Computed values

At the r2SCAN meta-GGA level, Ta5Cr (space group P4/mmm) shows a frequency of the lowest Γ-point optical mode (negative values denote imaginary frequencies) of 40.91 cm^-1.